formula & space group & system & method & remark & result \\
\hline
Ru$_{36}$Si$_{24}$O$_{40}$ as a non-crystalline solid & - & melt-quenched & PBEsol & its elements have begun to separate, so it may depend on the cell's size; a learned potential made the glass & closest Si···Si contact 2.33 Å; min. Si-to-Ru NN distance 2.26 Å; min. Si-to-O NN distance 1.59 Å; closest Ru···Ru contact 2.25 Å; min. Ru-to-O NN distance 1.85 Å; closest O···O contact 2.37 Å \\
Ti$_{60}$Si$_{15}$N$_{25}$ as a non-crystalline solid & - & melt-quenched & PBEsol & a learned potential made the glass & closest Si···Si contact 2.37 Å; min. Si-to-N NN distance 2.47 Å; min. Si-to-Ti NN distance 2.39 Å; closest N···N contact 2.43 Å; min. N-to-Ti NN distance 1.92 Å; closest Ti···Ti contact 2.44 Å \\
Ni$_{3}$Si & Pm$\bar{3}$m, #221 & random distribution of Ni on the Si sublattice, 5.8 per 100 lattice sites, or 23% of the Si sites, begun with parallel moments & PBEsol & - & d$_{min}$(Si–Si) 3.44 Å; smallest separation between any silicon atom and its nearest nickel neighbour 2.40 Å; d$_{min}$(Ni–Ni) 2.42 Å \\